We ran r2SCAN+rVV10 with HSE06 band edges on monolayer MoSSe (Se side down)/NiTe2 (remark: this method failed a lab check: a barrier's change between two contacts, against spectra) and found that its electron barrier is 0.950 eV and its hole barrier is 0.998 eV. When R-3m RbNdO2(0001) on P63/mmc WSe2(0001) is calculated with r2SCAN+rVV10, the work of separation is 0.230 J/m², the shortest distance across is 3.48 Å and the interface dipole is -2.17 eV. We ran r2SCAN+rVV10 with HSE06 band edges on the 2D heterostructure AlOCl/phosphorene and found that its electron barrier from the lower sheet into the upper is 2.43 eV. We ran r2SCAN+rVV10 with HSE06 band edges on TiN (001) bonded to ZrSiO4 (100) (zircon type) and found that its electron barrier is 1.18 eV. We ran r2SCAN+rVV10 on the tetragonal MnAl (201)/cubic Na2Se (110) interface (remark: this method failed a lab check: work of separation) and found that its work of separation is 0.726 J/m². We ran r2SCAN+rVV10 on the orthorhombic La3TaO7 (001)/cubic Rb2O (110) interface and found that its work of separation is 1.42 J/m², its shortest distance across is 1.89 Å and its interface dipole is 2.07 eV. We ran r2SCAN+rVV10 with HSE06 band edges on the cubic HoAuSn (100)/cubic BaSnO3 (100) heterojunction (remark: 4f levels left out) and found that its valence offset (film less substrate) is 3.62 eV and its conduction offset (film less substrate) is 1.08 eV. We ran r2SCAN+rVV10 on the 2D heterostructure HfS2/Mo0.75W0.25Se2 and found that its binding energy is 15.6 meV/Å², its spacing is 3.44 Å and its interface dipole is 0.0597 eV. When the monoclinic Ni3Sn4 (100)/tetragonal WO3 (001) interface is calculated with r2SCAN+rVV10, the shortest distance across is 1.95 Å and the interface dipole is -1.98 eV. We ran r2SCAN+rVV10 on Fm-3m RbCl(100) on Ia-3 Lu2O3(100) and found that its work of separation is 1.01 J/m², its shortest distance across is 2.59 Å and its interface dipole is -0.137 eV. When the cubic NbN (100)/cubic Au (100) interface, fit 2 is calculated with r2SCAN+rVV10, the work of separation is 2.02 J/m², the shortest distance across is 2.67 Å and the contact potential is -2.25 eV. We ran r2SCAN+rVV10 with HSE06 band edges on P-3m1 HfS2(0001) on F-43m ZnS(111)A and found that its valence offset (film less substrate) is -1.45 eV and its conduction offset (film less substrate) is -3.01 eV.